DFT results

- Y₃Mg₃IrPdCu (P-6, No. 174): r2SCAN meta-GGA electron occupation of the 3d subshell per copper atom 9.8, barycentre of the filled part of the Cu 3d band referenced to the Fermi energy -3.26 eV
- Sr2Ag2BiAs (P-6m2): r2SCAN+rVV10 electron occupation of the 4d subshell per silver atom 9.9, barycentre of the filled part of the Ag 4d band referenced to the Fermi energy -5.56 eV, electron occupation of the 6s subshell per bismuth atom 1.8, barycentre of the filled part of the Bi 6s band referenced to the Fermi energy -11.58 eV, electron occupation of the 6p subshell per bismuth atom 4.6, barycentre of the filled part of the Bi 6p band referenced to the Fermi energy -2.68 eV